Simulation summary

| compound | space group | case | functional | remark | result | experiment |
|---|---|---|---|---|---|---|
| free-standing 2H-MoTe2 monolayer with Pd at the Mo site | - | - | HSE06 | such values missed their lab check | double donor level (+2/+1) above Ev -0.28 eV; double donor level (+2/+1) below Ec 1.85 eV; (+2/+1) transition level referenced to vacuum -5.50 eV; donor level (+1/0) above Ev 0.29 eV; donor level (+1/0) below Ec 1.28 eV; (+1/0) transition level referenced to vacuum -4.93 eV | - |
| ζ-Nb2O5 | - | Cu_i defect | r2SCAN with HSE06 band edges | a lower state may be missing; less sure for a partly filled d or f shell; the carriers may be the host's own; a charge may not be stable; the host's gap is unsure | transition level (+4/+3) above Ev 0.53 eV; transition level (+4/+3) below Ec 3.53 eV | - |
| single N-for-S substitution in a freestanding 2H-WS2 monolayer strained in plane to εxx = εyy = −2% | - | - | HSE06 | such values missed their lab check | acceptor level (0/−1) above Ev 0.92 eV; acceptor level (0/−1) below Ec 1.63 eV; (0/-1) transition level referenced to vacuum -5.11 eV | - |
| Ru_i in amorphous Ga2O3 | - | mean over cells' lowest sites | DD-PBE0 on r2SCAN geometries | not checked against measurements; a learned potential made the glass | transition level (+4/+3) above Ev 1.77 eV | - |
| HfO2 | P42/nmc | C on O's site | DD-RSH-CAM | an unsure finite-size correction | transition level (+6/−2) above Ev 4.13 eV; transition level (+6/−2) below Ec 3.19 eV | - |
| ScAl7N8 | #8 | Ru_Sc defect, an ordered alloy | G0W0@r2SCAN + r2SCAN relaxation energies | less sure for a partly filled d or f shell; the host's gap may be too narrow; not converged with the cell's size; not checked against measurements | double donor level (+2/+1) above Ev 1.50 eV; donor level (+1/0) above Ev 3.37 eV | - |
| bixbyite Y2O3 | - | Se_O defect | HSE06 | an unsure finite-size correction; the carriers may be the host's own; a charge may not be stable; the host's gap may be too narrow | transition level (+6/+4) above Ev 0.71 eV; transition level (+6/+4) below Ec 4.94 eV | - |
| isolated Li adatom on an unsupported hBN monolayer | - | - | dielectric-dependent range-separated hybrid r2SCAN | such values missed their lab check | donor level (+1/0) above Ev 4.44 eV; (+1/0) transition level referenced to vacuum -3.40 eV | - |
| HfZrO4 | #7 | (F_O–W_Hf) defect complex, an ordered alloy, in its lowest form at each charge | HSE06 | not checked against measurements | acceptor level (0/−1) above Ev 4.76 eV; ∂(ε(0/-1) − E_VBM)/∂P 10 meV/GPa; rate of change with pressure of EC − ET for the (0/-1) level 1 meV/GPa | - |
| 2H-WSe2 | - | Pt_W defect | G0W0@r2SCAN + r2SCAN+rVV10 relaxation energies | spin-orbit coupling matters here, and is left out; less sure for a partly filled d or f shell; not converged with the cell's size; not checked against measurements | acceptor level (0/−1) above Ev 0.73 eV | - |
| α-Ge | - | Hg_Ge defect, net spin 1 μB at charge -1 and 0 μB at charge -2 | HISS | this method missed its lab check | double acceptor level (−1/−2) above Ev 0.40 eV; double acceptor level (−1/−2) below Ec 0.66 eV | Ge (Fd-3m): defect level above the valence band 0.087 eV (for Hg, double acceptor, first level), defect level above the valence band 0.23 eV (for Hg, double acceptor, second level) |
| bixbyite In2O3 | - | Sc_In defect, in its lowest form at each charge | HSE06 | not checked against measurements | donor level (+1/0) above Ev 0.16 eV; ∂(ε(+1/0) − E_VBM)/∂P -13 meV/GPa; rate of change with pressure of EC − ET for the (+1/0) level 51 meV/GPa | - |
| free-standing 2H-MoS2 monolayer with Ga at the Mo site | - | - | dielectric-dependent range-separated hybrid r2SCAN | such values missed their lab check | donor level (+1/0) above Ev 0.41 eV; donor level (+1/0) below Ec 2.34 eV; (+1/0) transition level referenced to vacuum -6.25 eV; acceptor level (0/−1) above Ev 1.62 eV; acceptor level (0/−1) below Ec 1.13 eV; (0/-1) transition level referenced to vacuum -5.04 eV | - |
| t-ZrO2 | - | Cr_i defect | DD-RSH-CAM | a lower state may be missing; less sure for a partly filled d or f shell; an unsure finite-size correction; this method missed its lab check | transition level (+5/+4) above Ev 1.64 eV; transition level (+5/+4) below Ec 5.03 eV | - |
| Sb on Se's site in free-standing monolayer 1T-PtSe2 | - | - | HSE06 | such values missed their lab check | acceptor level (0/−1) above Ev 0.82 eV; acceptor level (0/−1) below Ec 1.16 eV; (0/-1) transition level referenced to vacuum -5.31 eV | - |
| sapphire (Al2O3) | - | Ru_Al defect, net spin 3 μB at charge +2 and 2 μB at charge +1 | HISS | this method missed its lab check | double donor level (+2/+1) above Ev 1.67 eV; double donor level (+2/+1) below Ec 7.77 eV | - |
| quartz (SiO2) | #154 | (Sn_Si–V_O) defect complex, net spin 1 μB at charge -1 and 0 μB at charge -2 | HSE06 | the same atoms are lower as another defect | double acceptor level (−1/−2) above Ev 7.09 eV; double acceptor level (−1/−2) below Ec 0.74 eV | - |
| cubic BP | - | Cr_i defect | r2SCAN with HSE06 band edges | a lower state may be missing; less sure for a partly filled d or f shell; a charge may not be stable; an unsure finite-size correction | double donor level (+2/+1) above Ev 0.10 eV; double donor level (+2/+1) below Ec 1.87 eV | - |
| B4C | Cm | interstitial Ti | G0W0@r2SCAN + r2SCAN relaxation energies | a lower state may be missing; less sure for a partly filled d or f shell; a charge may not be stable; an unsure finite-size correction; the host's gap may be too narrow; not converged with the cell's size; not checked against measurements | transition level (+4/+3) above Ev 0.14 eV | - |
| interstitial O in amorphous In-Ga-Zn-O with an In:Ga:Zn atomic ratio of 3:1:1 | - | at a site where it rests at charge 0 as a peroxide ion, with O bonded to In at 2.23 Å, In at 2.26 Å, and O bonded to In at 2.08 Å, Ga at 2.14 Å | HSE06 | a learned potential made the glass; not checked against measurements, and a related check on crystals missed; one site in one model | transition level (0/−2) above Ev 2.17 eV | - |
| 3C-SiC | #216 | Co_Si defect | HSE06 | less sure for a partly filled d or f shell; this method missed its lab check | donor level (+1/0) above Ev 1.00 eV; donor level (+1/0) below Ec 1.23 eV; acceptor level (0/−1) above Ev 1.28 eV; acceptor level (0/−1) below Ec 0.94 eV | - |
| Cl_Se defect in a free-standing 1T-HfSe2 monolayer | - | - | dielectric-dependent range-separated hybrid r2SCAN | a shallow level, mostly set by the cell's size; depends on the cell's size; such values missed their lab check | donor level (+1/0) above Ev 1.49 eV; donor level (+1/0) below Ec 0.56 eV; (+1/0) transition level referenced to vacuum -5.00 eV | - |
| zinc-blende AlAs | #216 | O_As defect, in its lowest form at each charge | DD-r2SCAN | not checked against measurements | donor level (+1/0) above Ev 1.46 eV; ∂(ε(+1/0) − E_VBM)/∂P -13 meV/GPa; rate of change with pressure of EC − ET for the (+1/0) level -5 meV/GPa | - |
| alpha-As2Te3 | C2/m | Na on As's site, on the 4i site with 3 Te neighbours at a mean 2.66 Å | HSE06 | a lower state may be missing; spin-orbit coupling matters here, and is left out; this method missed its lab check | transition level (0/−2) above Ev 0.21 eV; transition level (0/−2) below Ec 0.55 eV | - |
| α-As2Se3 | - | Br_Se defect, on the 4e site with 2 As neighbours at a mean 2.43 Å | G0W0@r2SCAN + r2SCAN+rVV10 relaxation energies | not converged with the cell's size; not checked against measurements | acceptor level (0/−1) above Ev 1.30 eV | - |
| diamond cubic Si | - | (C_Si–H_i) defect complex, in its lowest form at each charge | r2SCAN | one charge would lose its carrier to a band | acceptor level (0/−1) above Ev 0.81 eV; ∂(ε(0/-1) − E_VBM)/∂P -13 meV/GPa; rate of change with pressure of EC − ET for the (0/-1) level -4 meV/GPa | - |
| wurtzite BeO | - | B_Be defect, in its lowest form at each charge | DD-r2SCAN | not checked against measurements | transition level (−1/−3) above Ev 9.85 eV; ∂(ε(-1/-3) − E_VBM)/∂P 45 meV/GPa; rate of change with pressure of EC − ET for the (-1/-3) level 6 meV/GPa | - |
| wurtzite GaN | P63mc | Re on Ga's site | r2SCAN with HSE06 band edges | spin-orbit coupling matters here, and is left out; less sure for a partly filled d or f shell; a charge may not be stable; an unsure finite-size correction; the host's gap may be too narrow | transition level (+4/+3) above Ev 0.22 eV; transition level (+4/+3) below Ec 2.99 eV | - |
| O interstitial in low-density amorphous InGaZnO4 (4.75 g/cm³) | - | at a site where it rests at charge 0 as a peroxide ion, with O bonded to Zn at 2.01 Å, In at 2.25 Å, and O bonded to Ga at 1.90 Å, In at 2.27 Å | r2SCAN | a learned potential made the glass; not checked against measurements, and a related check on crystals missed; one site in one model | transition level (0/−2) above Ev 0.62 eV | - |
| w-InN | - | Ru_i defect | HSE06 | an unsure finite-size correction; a lower state may be missing; less sure for a partly filled d or f shell; this method missed its lab check | triple donor level (+3/+2) above Ev 0.36 eV; triple donor level (+3/+2) below Ec 0.32 eV | - |
| β-Si3N4 | - | V_N defect, on the N site with 3 Si neighbours at a mean 1.74 Å, net spin 1 μB at charge -2 and 0 μB at charge -3 | HSE06 | - | triple acceptor level (−2/−3) above Ev 5.39 eV; triple acceptor level (−2/−3) below Ec 0.38 eV | - |
| Si2ON2 | #36 | K_Si defect | DD-RSH-CAM | the carriers may be the host's own; a charge may not be stable; the host's gap may be too wide | triple donor level (+3/+2) above Ev 1.11 eV; triple donor level (+3/+2) below Ec 7.00 eV | - |